Computed values

| Compound | Space group | Case | Functional | Remark | Result |
|---|---|---|---|---|---|
| ZrGeO₄ | No. 115 | - | PBE | - | ΔHf -2.24 eV atom⁻¹ |
| TaP2 | C2/m | on the lattice of MoP2 | PBE | - | DOS near EF (about ±0.2 eV) 0.103 states/eV per atom |
| GeC₃O₈ | No. 5 | - | MACE-MPA-0+D3(BJ) (machine-learned potential) | without LO-TO splitting | maximum zone-center phonon frequency (no LO-TO splitting) 1151 cm⁻¹ |
| KLiNb2O6 | R3 | - | BLYP | - | ΔHf -2.79 eV atom⁻¹ |